[LDA] Pd3In (Pm-3m, cubic), uniaxial strain ε = +0.8% along [111]: density of states within about 0.2 eV of the Fermi level = 0.853 states/eV per atom, mean Fermi velocity = 3.408 10⁵ m/s
[SCAN] In3GaAs3P (P4/mmm, tetragonal), -2.4% biaxial strain parallel to (001): density of states within about 0.2 eV of the Fermi level = 0.492 states/eV per atom